Simulation summary

We ran HSE06-D3(BJ) on r2SCAN+rVV10 geometries on one N atom on a suspended h-BN monolayer with a B-centred tetravacancy (the B and its three nearest neighbours removed) (at the point of landing) (remark: bonds of the sheet break open) and found that its total spin magnetic moment is 1 μB and its calculated HOMO–LUMO gap at the Γ point in a periodic sheet of 68 atoms is 2.80 eV.

We ran HSE06-D3(BJ) on r2SCAN+rVV10 geometries on one H atom on free-standing monolayer 1H-MoS2 with two S vacancies, one in each face and as close as they can be (at the transition state for passing through) and found that its total spin magnetic moment is 1 μB, its magnitude of the strongest oppositely oriented atomic moment, PAW-sphere integration is 0.12 μB, its magnitude of the largest atomic moment in its PAW sphere is 0.67 μB and its calculated HOMO–LUMO gap at the Γ point in a periodic sheet of 79 atoms is 1.15 eV.

When the V_N + 2H defect close to the Al$_2$O$_3$/Al$_{0.25}$Ga$_{0.75}$N(0001) interface (depth 1.5 Å in the Al$_{0.25}$Ga$_{0.75}$N, Ga-polar (0001) face against Al$_2$O$_3$, interface 1) is calculated with HSE06 (remark: one site in one model), the total spin magnetization in charge state -3 is 0.00 μB.

When interstitial oxygen near the interface between amorphous ZrO$_2$ and the underlying amorphous Al$_2$O$_3$ (depth 1.2 Å in a-Al$_2$O$_3$ from interface 2, q = 0: 1 Al, 1 O and 1 Zr neighbours, q = -2: 2 Al and 1 Zr neighbours) is calculated with HSE06 (remark: one site in one model), the total spin magnetization in charge state 0 is 0.00 μB, the length of the shortest bond formed by the O atom, with O, in the 0 charge state is 1.432 Å and the IAO charge on the oxygen atom (q = 0) is -0.42 e.

When a Ga vacancy with added 3 H near the interface of pseudomorphic Al0.25Ga0.75N on GaN(0001) (4.2 Å into the Al0.25Ga0.75N from interface 1, the Ga face, (0001), of GaN against Al0.25Ga0.75N) is calculated with HSE06 (remark: one site in one model), the total spin magnetization in charge state 0 is 0.00 μB.

We ran HSE06 on an O vacancy with added 2 H near the interface of SiO2 on Si(001) (model 3) (5.6 angstroms inside the SiO$_2$ (amorphous) from interface 1) (remark: one site in one model; the passivant doesn't stay bonded at the defect; its depth differs with its charge) and found that its total spin magnetization in charge state +2 is 0.00 μB.

When an extra Y atom in amorphous AlN (charge +1, mean over cells) is calculated with r2SCAN (remark: a learned potential made the glass), the total spin magnetic moment at the top of the migration barrier is 0.0 μB, the d$_{NN}$(Y) at the migration transition state is 2.15 Å and the E$_{strain}$ of the glass (transition state of migration) is 9.80 eV.

When a Ga dangling bond (backed by three As) with Mg in place of the Ga near the interface of Al2O3 on In0.5Ga0.5As(110) (0.8 Å deep in In$_{0.5}$Ga$_{0.5}$As from interface 2, the bottom (110) face of In$_{0.5}$Ga$_{0.5}$As in contact with Al$_2$O$_3$) is calculated with HSE06 (remark: one site in one model), the total spin magnetization in charge state 0 is 0.00 μB, the distance from the Mg atom to its nearest bonded neighbor, As, in the 0 charge state is 2.567 Å and the IAO charge on the magnesium atom (q = 0) is 1.36 e.

We ran HSE06 on an interface-adjacent O vacancy for o-HfO$_2$(100) on a-SiO$_2$ (site 4.5 Å deep in the orthorhombic HfO$_2$ layer from interface 1, bound to 3 Hf atoms) (remark: one site in one model) and found that its total spin magnetization in charge state -2 is 0.00 μB and its minimum Hf–Hf distance across the vacancy (q = -2) is 3.06 Å.

We ran HSE06 on interstitial O near the interface of SiO2 on GaN(1-100) (0.5 Å into the amorphous SiO2 from interface 1, bonded to 2 Si at charge 0, bonded to 2 Si at charge -2) (remark: one site in one model; the defect moves or rebonds away from this site) and found that its total spin magnetization in charge state 0 is 0.00 μB, its distance from the O atom to its nearest bonded neighbor, Si, in the 0 charge state is 1.619 Å and its IAO charge on the oxygen atom (q = 0) is -0.90 e.

We ran HSE06 on V_O near the interfaces of a HfO$_2$/SiO$_2$ bilayer on Si(001) (interface 3, second contact of SiO$_2$ with HfO$_2$, 2.3 Å into a-SiO$_2$, site coordinated by 2 Si) (remark: one site in one model) and found that its total spin magnetization in charge state 0 is 0.00 μB and its minimum Si–Si distance across the vacancy (q = 0) is 2.42 Å.

When an O vacancy with 2 N in place of 2 O beside it near the interface of amorphous HfO$_2$ on amorphous InGaZn$_4$O$_7$ (0.2 angstroms inside the HfO$_2$ (amorphous) from interface 1) is calculated with HSE06 (remark: one site in one model; involves a charge at which two N have bonded as N2 or its anion; the defect moves or rebonds away from this site; its depth differs with its charge), the total spin magnetization in charge state +5 is 1 μB and the largest Hirshfeld atomic magnetic moment, on N, in charge state +5 is 0.41 μB.

We ran HSE06 on interstitial oxygen near the interface between amorphous Al$_2$O$_3$ and the underlying amorphous InGa$_3$Zn$_2$O$_8$ (inside the amorphous Al$_2$O$_3$ film, 5.4 Å off interface 1, 0 state bonded to 1 aluminum and 1 oxygen, -2 state bonded to 3 aluminum) (remark: one site in one model) and found that its total spin magnetization in charge state 0 is 0.00 μB, its length of the shortest bond formed by the O atom, with O, in the 0 charge state is 1.454 Å and its IAO charge on the oxygen atom (q = 0) is -0.46 e.

When an interstitial H defect in the near-interface region of an amorphous SiO$_2$/monolayer MoS$_2$ stack (0.4 Å from interface 1 on the monolayer MoS$_2$ side, q = +1: bonded to 1 O, q = -1: bonded to 1 H) is calculated with HSE06+D3(BJ) (remark: one site in one model; the defect moves or rebonds away from this site; its depth differs with its charge), the total spin magnetization in charge state -1 is 0.00 μB, the length of the shortest bond formed by the H atom, with H, in the -1 charge state is 0.751 Å and the IAO charge on the hydrogen atom (q = -1) is -0.03 e.

When the sulfur vacancy with an added chlorine atom near the interface of amorphous Al$_2$O$_3$ deposited on monolayer MoS$_2$ (located in the single layer of MoS$_2$, 1.5 Å off interface #1) is calculated with HSE06+D3(BJ) (remark: one site in one model; a broken-symmetry spin state), the total spin magnetization in charge state -2 is 1 μB, the distance from the Cl atom to its nearest bonded neighbor, Mo, in the -2 charge state is 2.520 Å, the IAO charge on the chlorine atom (q = -2) is -0.42 e and the largest Hirshfeld atomic magnetic moment, on Mo, in charge state -2 is 0.79 μB.

We ran HSE06 on an O vacancy with 2 N in place of 2 O beside it near the interface of amorphous SiO2 on amorphous InGaZnO4 (6.4 Å into the amorphous InGaZnO4 from interface 1) (remark: one site in one model; the defect moves or rebonds away from this site) and found that its total spin magnetization in charge state +6 is 0.00 μB.